Simulation summary

Crystal & Symmetry & Case & Method & Remark & Result \\
\hline
ScInSnF6 & P3m1, no. 156 & valence-band holes & HSE06 + SOC & The holes are so heavy that they may hop rather than move in bands, which the calculation assumes & thermopower at room temperature for a doping level of 1e+18 cm⁻³ 731 μV/K; thermopower at room temperature for a doping level of 1e+19 cm⁻³ 533 μV/K; thermopower at room temperature for a doping level of 1e+20 cm⁻³ 336 μV/K; thermopower at room temperature for a doping level of 1e+21 cm⁻³ 145 μV/K \\
BaPdSi & P213, no. 198 & electrons as charge carriers & r2SCAN + SOC & The undoped crystal's own electrons and holes change the coefficient by 10 μV/K or more up to 10²¹ per cm³ at 300 K, up to 10²¹ at 600 K and up to 10²¹ at 900 K, and the second set's often at heavier doping and lower temperature too. Those values, of which some even have their sign reversed, hang on the overlap, and on giving electrons and holes the same relaxation time. HSE06 gives these bands no gap & thermopower at room temperature for a doping level of 1e+18 cm⁻³ 8 μV/K; thermopower at room temperature for a doping level of 1e+19 cm⁻³ 8 μV/K; thermopower at room temperature for a doping level of 1e+20 cm⁻³ 8 μV/K; thermopower at room temperature for a doping level of 1e+21 cm⁻³ 7 μV/K \\
Y3NTe3 & P21/c, no. 14 & electrons as charge carriers & r2SCAN + SOC & - & thermopower at room temperature for a doping level of 1e+18 cm⁻³ -565 μV/K; thermopower at room temperature for a doping level of 1e+19 cm⁻³ -368 μV/K; thermopower at room temperature for a doping level of 1e+20 cm⁻³ -182 μV/K; thermopower at room temperature for a doping level of 1e+21 cm⁻³ -58 μV/K \\
Ag2CuPS4 & I-4 & holes & r2SCAN + SOC & - & thermopower at room temperature for a doping level of 1e+18 cm⁻³ 651 μV/K; thermopower at room temperature for a doping level of 1e+19 cm⁻³ 454 μV/K; thermopower at room temperature for a doping level of 1e+20 cm⁻³ 272 μV/K; thermopower at room temperature for a doping level of 1e+21 cm⁻³ 136 μV/K \\
Ca6HfO8 & Fm-3m, no. 225 & electrons as charge carriers & r2SCAN + SOC & - & thermopower at room temperature for a doping level of 1e+18 cm⁻³ -548 μV/K; thermopower at room temperature for a doping level of 1e+19 cm⁻³ -352 μV/K; thermopower at room temperature for a doping level of 1e+20 cm⁻³ -173 μV/K; thermopower at room temperature for a doping level of 1e+21 cm⁻³ -50 μV/K \\
K2Na(NH2)3 & P42/m, no. 84 & electrons as charge carriers & r2SCAN + SOC & - & thermopower at room temperature for a doping level of 1e+18 cm⁻³ -400 μV/K; thermopower at room temperature for a doping level of 1e+19 cm⁻³ -210 μV/K; thermopower at room temperature for a doping level of 1e+20 cm⁻³ -68 μV/K \\
BaLa2ZnO5 & I4/mcm, no. 140 & electrons as charge carriers & HSE06 + SOC & - & thermopower at room temperature for a doping level of 1e+18 cm⁻³ -480 μV/K; thermopower at room temperature for a doping level of 1e+19 cm⁻³ -285 μV/K; thermopower at room temperature for a doping level of 1e+20 cm⁻³ -114 μV/K; thermopower at room temperature for a doping level of 1e+21 cm⁻³ -25 μV/K \\
AuIrSe2 & R-3m & holes & r2SCAN + SOC & The undoped crystal's own electrons and holes change the coefficient by 10 μV/K or more up to 10¹⁸ per cm³ at 600 K and up to 10¹⁹ at 900 K, and the second set's often at heavier doping and lower temperature too. Those values, of which some even have their sign reversed, hang on the gap, and on giving electrons and holes the same relaxation time. r2SCAN usually makes a gap too narrow. HSE06 gives these bands a gap of 1.40 eV & thermopower at room temperature for a doping level of 1e+18 cm⁻³ 627 μV/K; thermopower at room temperature for a doping level of 1e+19 cm⁻³ 429 μV/K; thermopower at room temperature for a doping level of 1e+20 cm⁻³ 231 μV/K; thermopower at room temperature for a doping level of 1e+21 cm⁻³ 59 μV/K \\
KCuS & Pnma, no. 62 & valence-band holes & HSE06 + SOC & - & thermopower at room temperature for a doping level of 1e+18 cm⁻³ 697 μV/K; thermopower at room temperature for a doping level of 1e+19 cm⁻³ 498 μV/K; thermopower at room temperature for a doping level of 1e+20 cm⁻³ 299 μV/K; thermopower at room temperature for a doping level of 1e+21 cm⁻³ 93 μV/K \\
YInSeS & P-6m2, no. 187 & electrons as charge carriers & r2SCAN + SOC & The undoped crystal's own electrons and holes change the coefficient by 10 μV/K or more up to 10¹⁸ per cm³ at 900 K, and the second set's often at heavier doping and lower temperature too. Those values hang on the gap, and on giving electrons and holes the same relaxation time. r2SCAN usually makes a gap too narrow. HSE06 gives these bands a gap of 1.16 eV & thermopower at room temperature for a doping level of 1e+18 cm⁻³ -444 μV/K; thermopower at room temperature for a doping level of 1e+19 cm⁻³ -257 μV/K; thermopower at room temperature for a doping level of 1e+20 cm⁻³ -134 μV/K; thermopower at room temperature for a doping level of 1e+21 cm⁻³ -74 μV/K \\
TiAsTe & Immm, no. 71 & valence-band holes & HSE06 + SOC & - & thermopower at room temperature for a doping level of 1e+18 cm⁻³ 12 μV/K; thermopower at room temperature for a doping level of 1e+19 cm⁻³ 12 μV/K; thermopower at room temperature for a doping level of 1e+20 cm⁻³ 15 μV/K; thermopower at room temperature for a doping level of 1e+21 cm⁻³ 20 μV/K \\
SrH4P2O6 & P-1, no. 2 & valence-band holes & r2SCAN + SOC & The holes are so heavy that they may hop rather than move in bands, which the calculation assumes & thermopower at room temperature for a doping level of 1e+18 cm⁻³ 770 μV/K; thermopower at room temperature for a doping level of 1e+19 cm⁻³ 572 μV/K; thermopower at room temperature for a doping level of 1e+20 cm⁻³ 374 μV/K; thermopower at room temperature for a doping level of 1e+21 cm⁻³ 178 μV/K \\
Zn2Mo3O8 & P63mc, no. 186 & electrons as charge carriers & r2SCAN+U + SOC & The electrons are so heavy that they may hop rather than move in bands, which the calculation assumes & thermopower at room temperature for a doping level of 1e+18 cm⁻³ -809 μV/K; thermopower at room temperature for a doping level of 1e+19 cm⁻³ -610 μV/K; thermopower at room temperature for a doping level of 1e+20 cm⁻³ -412 μV/K; thermopower at room temperature for a doping level of 1e+21 cm⁻³ -212 μV/K \\
AlSiTe & R-3m, no. 166 & electrons as charge carriers & HSE06 + SOC & - & thermopower at room temperature for a doping level of 1e+18 cm⁻³ -588 μV/K; thermopower at room temperature for a doping level of 1e+19 cm⁻³ -390 μV/K; thermopower at room temperature for a doping level of 1e+20 cm⁻³ -196 μV/K; thermopower at room temperature for a doping level of 1e+21 cm⁻³ -67 μV/K \\
Ba2InO3Br & P4/nmm, no. 129 & valence-band holes & HSE06 + SOC & - & thermopower at room temperature for a doping level of 1e+18 cm⁻³ 543 μV/K; thermopower at room temperature for a doping level of 1e+19 cm⁻³ 344 μV/K; thermopower at room temperature for a doping level of 1e+20 cm⁻³ 149 μV/K; thermopower at room temperature for a doping level of 1e+21 cm⁻³ 21 μV/K \\
NaAlSiO4 & P213 & electrons & HSE06 + SOC & - & thermopower at room temperature for a doping level of 1e+18 cm⁻³ -409 μV/K; thermopower at room temperature for a doping level of 1e+19 cm⁻³ -217 μV/K; thermopower at room temperature for a doping level of 1e+20 cm⁻³ -69 μV/K \\